## Ba4ZrSnO8 (Cmmm)
DFT-r2SCAN results
magnetization M: 0.0 μ_B/atom

## LiAl(CN2)2 (C2/m)
r²SCAN+rVV10 results
D_calc: 2.45 g/cc
decomposition energy ΔEd (compound minus competing phases): 33 meV atom⁻¹
E_coh: 5.66 eV atom⁻¹

## La5Ni2Sn (I4/mcm)
DFT-PBEsol results
mean atomic volume: 27 Å^3/atom

## Mg2PtSi (P6_3/mmc)
DFT-PBE results
D_calc: 6.34 g/cc
decomposition energy ΔEd (compound minus competing phases): 169 meV atom⁻¹
E_coh: 3.72 eV atom⁻¹
density of states at the Fermi level: 0.35 per eV per atom